First-principles data

Formula  Symmetry  System  Functional  Total energy per atom referenced to zero strain [meV per atom]  σ_shear [GPa]
6H-CSi  P63mc  strained +5.4% in shear between [11-20] and [1-100]  EDIP (force field)  14.26  7.981